The (110) surface of K₂Zn(NH₂)₄ (potassium tetraamidozincate) (space group No. 2) (outermost layer 2 H, subsurface H) was studied in r2SCAN meta-GGA, where its γ_surf equals 0.13 J/m². A randomly substituted solid solution of Pt₀.₆₂₉Po₀.₃₇₁S₂ (space group No. 164) was studied in r2SCAN+rVV10, where its average volume per atom equals 21.9 Å³ per atom. Within r2SCAN+rVV10, a randomly substituted solid solution of Cd₀.₇₅Ge₀.₂₅Se (space group No. 186) (remark: The cell didn't keep the structure that is given, since its atoms moved up to 1.9 Å from their sites and it was strained by 5%, so its values are those of a distorted form) is found to have an avg. interatomic distance for bonded Cd–Se pairs of 2.66 Å and an avg. interatomic distance for bonded Ge–Se pairs of 2.72 Å. Sr₂P₂Se₆ (space group No. 148) was studied in r2SCAN+rVV10, where its monolayer thickness t (top to bottom atomic plane) equals 3.46 Å, its strain ε of the layer when freed from the bulk equals -0.4 %, its interlayer d-spacing of the bulk equals 6.68 Å and its shortest distance between atoms in adjacent layers equals 3.83 Å. Within r2SCAN meta-GGA, Co₃Ni₈ (312̄) (space group No. 12) (outermost layer Co₃Ni₈, subsurface Co₃Ni₈) is found to have an E_vac − E_F of 4.95 eV. Within r2SCAN with HSE06 band edges, antisite calcium on the tantalum sublattice in CaTa₂O(P₄O₁₃)(P₂O₇) (space group No. 12) (Wyckoff position 4g (0, 0.24, 0), chemical potential limit giving the lowest defect formation energy) (remark: further charges may be stable) is found to have a formation energy in the 0 charge state with the Fermi level at the valence band maximum of 6.09 eV, a formation energy in the -1 charge state with the Fermi level at the valence band maximum of 7.65 eV, a formation energy in the -2 charge state with the Fermi level at the valence band maximum of 9.52 eV and a formation energy in the -3 charge state with the Fermi level at the valence band maximum of 11.95 eV. Within r2SCAN+rVV10, Zr₃IBr₇ (space group No. 156) is found to have a magnetic moment of 0.18 μB per atom. Antisite molybdenum on the tellurium sublattice in In₂MoO₄(TeO₃)₂ (space group No. 14) (4e (0.39, 0.23, 0.76)) was studied in r2SCAN+rVV10 with HSE06 band edges, where its ZPL (h⁺ capture at q = +1) equals 2.18 eV, its relaxation energy for hole capture in charge state +1 equals 1.07 eV, its average phonon energy for hole capture in charge state +1 equals 61 meV, its classical hole capture barrier from the configuration coordinate diagram (initial charge +1) equals 0.29 eV, its luminescence band maximum for radiative capture of a hole by the defect with charge +1 equals 1.11 eV and its emission FWHM at 300 K for hole capture in charge state +1 equals 0.66 eV. Within r2SCAN meta-GGA, rock-salt niobium carbide (111) (space group No. 225) (outermost layer half a layer of Nb, subsurface C) is found to have a Nb surface-atom displacement along the outward normal, referenced to the slab center of -0.29 Å. The (100) surface of In3GaSb4 (space group P-43m) (ending in half a plane of In over 2 Sb, from the bulk band edges) was studied in HSE06 hybrid DFT, where its IP equals 4.52 eV. Within r2SCAN+U, the (011̄) surface of rhodonite (CaMn₄Si₅O₁₅) (outermost layer half a layer of O, subsurface Mn (out of MnO), O (out of MnO), half a layer of O and Si) is found to have an average surface stress (f_xx + f_yy)/2 (positive in tension) of 1.2 N/m. The (111) surface of antiperovskite Fe3RhN (space group Pm-3m) (ending in half a plane of N over Fe3Rh) was studied in r2SCAN meta-GGA, where its local magnetic moment of the topmost Fe atoms equals 2.84 μB and its local magnetic moment of the topmost Rh atoms equals 1.09 μB.